Calculated properties

Within r2SCAN, AsTeI (P3m1) is found to have an electron density-of-states effective mass of 1.54 m_0, an electron effective mass in the lightest direction of 0.49 m_0, a m*e along the heaviest axis of 0.74 m_0, a vertical energy gap from the conduction band edge to the next band up of 0.32 eV, a m*_DOS,h of 2.76 m_0 and a smallest principal effective mass of holes of 0.48 m_0.
Within r²SCAN+rVV10, AlLiSb (P3̄m1, trigonal) is found to have an electron density-of-states effective mass of 0.96 m_0, an electron effective mass in the lightest direction of 0.25 m_0, a m*e along the heaviest axis of 0.44 m_0, a vertical energy gap from the conduction band edge to the next band up of 0.59 eV, a m*_DOS,h of 0.37 m_0 and a smallest principal effective mass of holes of 0.12 m_0.
As measured, Ag2O (Pn-3m) has an electron mass of 0.7 m_e. cubic Ag2O (Pn-3m) was studied in r2SCAN, where its electron density-of-states effective mass equals 0.525 m_0, its electron effective mass in the lightest direction equals 0.531 m_0, its m*e along the heaviest axis equals 0.531 m_0, its vertical energy gap from the conduction band edge to the next band up equals 2.23 eV, its m*_DOS,h equals 2.569 m_0 and its smallest principal effective mass of holes equals 1.132 m_0.
Within r²SCAN+rVV10, CaLa₂Te₄ (I4̄2d, tetragonal) is found to have an electron density-of-states effective mass of 0.55 m_0, an electron effective mass in the lightest direction of 0.45 m_0, a m*e along the heaviest axis of 0.72 m_0, a vertical energy gap from the conduction band edge to the next band up of 0.11 eV, a m*_DOS,h of 2.74 m_0 and a smallest principal effective mass of holes of 0.53 m_0.